DFT results

| formula | case | method | remark | result |
|---|---|---|---|---|
| cubic ZnS (F-43m) doped with Cl on 3.12% of the S sites (8.0×10²⁰ cm⁻³) | without spin-orbit coupling, periodic arrangement of neutral dopant atoms, undoped bulk r2SCAN cell dimensions | LAK on r²SCAN geometries | the same calculation in HSE06 missed its lab check; the sampled k-points may miss some valleys | Fermi level with the valence band maximum set to zero 4.051 eV; increase in the optical absorption threshold energy 0.976 eV; electron optical mass 0.486 m0; ω<sub>p</sub> (unscreened) 1.51 eV |
| As-substituted Si<sub>3</sub>Ge (P-4m2, 1.04% of Si atoms replaced, dopant density 3.8×10²⁰ cm⁻³) | ordered alloy, charge-neutral dopants repeated periodically, Si_2Ge_2-coordinated site, cell at the pristine-host r2SCAN lattice, site symmetry mm2 (C2v), spin-orbit omitted | TASK on r²SCAN geometries | the same calculation in HSE06 missed its lab check; another form is close in energy, and other methods may prefer it; the sampled k-points may miss some valleys | Fermi level with the valence band maximum set to zero 1.079 eV; electron optical mass 0.441 m0; ω<sub>p</sub> (unscreened) 1.08 eV |
| GaN (P63mc) with Zr on 1.39% of the Ga sites (6.1×10²⁰ cm⁻³) | periodic array of neutral dopants, at the undoped r2SCAN lattice, no spin-orbit coupling | LAK on r²SCAN geometries | the same calculation in HSE06 missed its lab check | Fermi level with the valence band maximum set to zero 3.647 eV; increase in the optical absorption threshold energy 1.069 eV; electron optical mass 0.381 m0; ω<sub>p</sub> (unscreened) 1.49 eV |
| P6₃mc phase of InN with 2.78% of its indium atoms replaced by germanium (8.9×10²⁰ cm⁻³) | without spin-orbit coupling, periodic arrangement of neutral dopant atoms, undoped bulk r2SCAN cell dimensions | HSE06 on r²SCAN geometries | this method missed its lab check | Fermi level with the valence band maximum set to zero 2.144 eV; increase in the optical absorption threshold energy 1.653 eV; electron optical mass 0.380 m0; ω<sub>p</sub> (unscreened) 1.80 eV |
| Zn<sub>2</sub>SnO<sub>4</sub> (P<sub>4122</sub>) doped with Al on 3.12% of the Zn sites (7.7×10²⁰ cm⁻³) | neutral dopants periodically arranged on sites with 6-fold oxygen coordination, undoped lattice constants from r2SCAN, SOC omitted | TASK on r²SCAN geometries | the same calculation in HSE06 missed its lab check | Fermi level with the valence band maximum set to zero 3.725 eV; increase in the optical absorption threshold energy 0.824 eV; electron optical mass 0.420 m0; ω<sub>p</sub> (unscreened) 1.59 eV |